Simulation summary

r2SCAN+rVV10 gives tetragonal K₂PtCl₄(100)/cubic Ge(111) a work of separation of 0.286 J/m², a shortest distance across of 3.33 Å and an interface dipole of -1.42 eV. r2SCAN+rVV10 gives rhombohedral LiPb(01-12)/monoclinic Ta₂O₅(100) (remark: this method failed a lab check: work of separation) a work of separation of 0.958 J/m². r2SCAN+rVV10 gives Fm-3m Li3Sb(111) on Fm-3m K2S(111) a work of separation of 0.467 J/m², a shortest distance across of 2.40 Å and an interface dipole of 1.90 eV. r2SCAN+rVV10 gives fcc Ag(111)/cubic DyH₂(111) a work of separation of 1.59 J/m², a shortest distance across of 2.16 Å and a contact potential of 1.54 eV.